Calculated properties

[DFT (r2SCAN)] C (Fd-3m, no. 227), under a constant hydrostatic pressure of 4 GPa, in tension along [111], other stresses relaxed, stress and strain counted from the hydrostatic state: volume change at 13.2% tensile strain = 12.0 %, volume change at 13.8% tensile strain = 12.5 %, volume change at 14.4% tensile strain = 13.0 %, volume change at 15% tensile strain = 13.4 %
[r2SCAN+rVV10] polar orthorhombic (Pca21) Hf0.5Zr0.5O2 with Se on 3.12% of the anion sites, stress-free, one quasi-random Hf16Zr16O62Se2 cell: average clamped static dielectric constant = 25.2, static relative permittivity ε_r along the long axis a at constant strain = 21.9, ε_22(0), electronic plus ionic, at fixed strain = 25.7, low-frequency dielectric constant along [001], the polar axis, at constant strain = 28.0
[DFT (r2SCAN)] polar orthorhombic (Pca21) Hf0.5Zr0.5O2 with Y on 6.25% of the cation sites and Ta on 6.25% of the cation sites, (001) film at 0% biaxial strain, one quasi-random Hf14Zr14Y2Ta2O64 cell (remark: not checked against measurements): average clamped static dielectric constant = 24.3, κ along the surface normal of the film (static, fixed strain) = 25.2, average high-frequency dielectric constant ε_∞ = 4.88, static relative permittivity ε_r along the long axis a at constant strain = 21.0, ε_22(0), electronic plus ionic, at fixed strain = 26.7, low-frequency dielectric constant along [001], the polar axis, at constant strain = 25.2
[transition-state theory on rev-vdW-DF2//r2SCAN+rVV10] hydroxylated monoclinic HfO2(001), with 7.6 bridging OH per nm², reaction O-H* + WF6 → O-WF5* + HF (first ligand exchange), 1.06 nm² cell (remark: r2SCAN+rVV10 missed its lab check on barriers; a barrierless path may exist; other bonds change too; the saddle may be that of another motion): base-10 logarithm of the forward reaction rate (s⁻¹ per vacant site) for the gaseous reactant at 1 Torr and 200 °C = 1.2, base-10 logarithm of the forward reaction rate (s⁻¹ per vacant site) for the gaseous reactant at 1 Torr and 300 °C = 0.8, base-10 logarithm of the forward reaction rate (s⁻¹ per vacant site) for the gaseous reactant at 1 Torr and 400 °C = 0.6, log10 of the rate constant of crossing the barrier in s⁻¹ (from an intermediate, 100 °C) = 0.3, log10 of the rate constant of crossing the barrier in s⁻¹ (from an intermediate, 200 °C) = 2.9, log10 of the rate constant of crossing the barrier in s⁻¹ (from an intermediate, 300 °C) = 4.6
[r2SCAN+rVV10 with its own Born charges and ε∞] LaAlO3 (perovskite), (111) film at -2% biaxial strain, space group C2/m, pseudocubic axes a ≤ b ≤ c, single domain at 0 K and fixed strain (remark: not checked against measurements; its symmetry isn't settled): static dielectric constant along a = 22.7, static ε_r along b = 22.7, static dielectric constant along c = 22.7
[r2SCAN on r2SCAN+rVV10 geometries] clean Rh(111), reacted NbCl5 (split into Cl4Nb (on Rh) and Cl (on Rh)), coverage 1.01 per nm² (remark: other products may be lower): WF after adsorption = 5.34 eV
[RPBE//r2SCAN+rVV10] a-SiO2, surface OH number density = 4.1 per nm², etch step (*O)2Si(OH)2 + HCl(g) → (*O)2SiCl(OH) + H2O(g) (HCl replacing OH), at a site where one Si atom starts bonded to O at 1.60, O at 1.63, O at 1.64, O at 1.64 Å, 1.45 nm² cell (remark: not checked against measurements; one patch of a glass that a learned potential made; one site of one small amorphous model; the surface is metastable, as it has a lower form): E_ads before reaction (negative = bound) = 0.02 eV, ΔE_rxn (separated reactants → separated products) = 0.32 eV, reaction energy from the separated reactants to the adsorbed products, before desorption = 0.96 eV, ΔE_des of the gaseous product = -0.64 eV
[rev-vdW-DF2] BH2OC(CH3)(CHC(CH3)(O))(ads) on Ru(0001) (remark: this method missed its lab check on binding energies): harmonic ΔG_ads at 200 °C, 10 Pa = -1.33 eV, harmonic ΔG_ads at 300 °C, 10 Pa = -1.01 eV, harmonic ΔG_ads at 400 °C, 10 Pa = -0.69 eV